First-principles data

1. Al4Ga2Sr in Cmmm: DFT-r2SCAN strontium 4d density of states at the Fermi energy per eV per strontium atom 0.33, gallium 4s density of states at the Fermi energy per eV per gallium atom 0.053, gallium 4p density of states at the Fermi energy per eV per gallium atom 0.34, aluminum 3p density of states at the Fermi energy per eV per aluminum atom 0.23
2. InLa4 in I4/m: DFT-r2SCAN plasma frequency 3.21 eV, Fermi velocity v_F (rms) 3.35 ×10⁵ m/s, λ × ρ_0 17.3 ×10⁻¹⁶ Ω m², smallest principal plasma frequency 2.83 eV, largest principal plasma frequency 3.85 eV, best-axis ρλ 12.3 ×10⁻¹⁶ Ω m²
3. CdMoNpO6 in P4_2nm: DFT-HSE06 calculated band gap E_g 2.07 eV
4. BiCaRh in Pnma: DFT-r2SCAN elastic constant C44 34.0 GPa, elastic constant C55 20.3 GPa, elastic constant C66 22.7 GPa
5. BaCoH6Rb in F-43m: DFT-r2SCAN ΔE(VB1–VB2) 0.00 eV
6. CsHg2AuBr8 in P-1: r²SCAN+rVV10 5p-projected electron count per Cs site in the occupied bands 6.0, mean energy of the filled cesium 5p states measured from the valence band edge -6.89 eV, 5d-projected electron count per Hg site in the occupied bands 9.9, mean energy of the filled mercury 5d states measured from the valence band edge -5.78 eV, 5d-projected electron count per Au site in the occupied bands 9.2, mean energy of the filled gold 5d states measured from the valence band edge -3.74 eV
7. F6GaInV in P312: r²SCAN+U B/G ratio 3.16, longitudinal speed of sound 3.81 km s⁻¹, transverse speed of sound 1.80 km s⁻¹, mean acoustic wave velocity 2.02 km s⁻¹, Debye temperature 238 K, minimum lattice thermal conductivity κ_min 0.64 W/mK
8. LaMn2P2 in I4/mmm: DFT-r2SCAN magnetic moment per atom 0.00 Bohr magnetons per atom